{"formula": "In5PAsSb3", "sg": "R3m", "xc": "GGA-PBEsol", "frequency of the lowest Γ-point optical mode (negative values denote imaginary frequencies) [cm⁻¹]": 24.38}
{"formula": "TaSnSe4", "sg": "P2/m", "case": "sheet, 1 layer", "xc": "DFT-LDA", "vacuum work function [eV]": 5.7}
{"formula": "Hf5ZrN6", "sg": "P-62m", "case": "(10-10) facet, 14.2 Å thick layer", "xc": "r2SCAN meta-GGA", "density of states within about 0.2 eV of the Fermi energy [states/eV per atom]": 0.427}
{"formula": "W3MoSe6Te2", "sg": "P3m1", "case": "point defect Cl_Te (site 2 of 2), 1 in every 8 substituted", "xc": "PBE+D3(BJ)", "remark": "doubtful", "M_tot per cell [μB]": 0.100, "maximum local spin moment [μB]": 0.017}